[r2SCAN molecular dynamics] α-cristobalite SiO2(101) with 4.9 F per nm², then modified (added HF: 0.6 per nm²), recoil ejection of OH from the surface, kick along the outward normal to the group OH as a whole, which has 1 O-Si bond to the surface and whose O lies 0.61 Å below the highest atom, 1.63 nm² cell at 0 K, one trajectory after a recoil of 8.219 eV: maximum slab-atom displacement d_max as the OH clears the surface = 0.34 angstrom
[r2SCAN molecular dynamics] monolayer of MoS2 to which 2.9 F per nm² have been added, recoil ejection of MoF3S from the surface, 1.40 nm² cell, 0 K, one simulation of a 2.295 eV kick along the outward normal to the whole MoF3S unit, which is anchored by 1 Mo-S bond and whose Mo sits 1.57 Å below the top atom: maximum slab-atom displacement d_max as the MoF3S clears the surface = 0.30 angstrom
[r2SCAN molecular dynamics] initially bare TiN(100), then modified (added F: 8.4 per nm²), recoil ejection of TiF from the surface, kick along the outward normal to the group TiF as a whole, which has 5 Ti-N bonds to the surface and whose Ti lies 1.77 Å below the highest atom, 0.71 nm² cell at 0 K, one trajectory after a recoil of 10.97 eV: maximum slab-atom displacement d_max as the TiF clears the surface = 0.61 angstrom
[r2SCAN molecular dynamics] Si(100)(2×1) with H–Si–Si–H dimers after replacement of H by I to a coverage of 0.8 × 10¹⁴ atoms/cm², recoil ejection of SiI from the surface, T = 0 K, supercell area 1.18 nm², one trajectory following a 33.0 eV outward normal recoil of the whole SiI species, with its Si atom 2.29 Å deeper than the topmost atom and 3 Si–Si bonds to the surface: maximum slab-atom displacement d_max as the SiI clears the surface = 1.09 angstrom